First-principles data

When Mg₂Al₂S₂Se₃ in P3̄m1 (under uniaxial strain of -4.5% in the [11̄00] direction) is calculated with vdW-DF-C09 (remark: without LO-TO splitting), the highest-frequency Γ mode without LO–TO splitting is 567 cm-1.

We ran r2SCAN on LuAl in Pm3̄m (under uniaxial strain of -1.6% in the [001] direction) (remark: without LO-TO splitting) and found that its highest-frequency Γ mode without LO–TO splitting is 245 cm-1.